A surface Ru atom (bonded to 6 Al and 4 Ru, and to N of the adsorbate; 0.3 Å above the adsorbate-free surface's top heavy atom; one of 2 alike) beside intact adsorbed ZrCp(NMe2)3 on bare RuAl(110) (coverage 1.00 per nm²) was studied in r2SCAN ΔSCF on r2SCAN+rVV10 geometries (remark: its lab check passed, but had no case like this), where its ΔBE(Ru 3d5/2) vs. the substrate peak equals 0.30 eV, its initial-state term of ΔE_B(Ru 3d5/2) relative to the substrate line equals 0.35 eV and its Ru 3d5/2 XPS shift due to final-state effects, measured from the substrate's own peak equals -0.05 eV.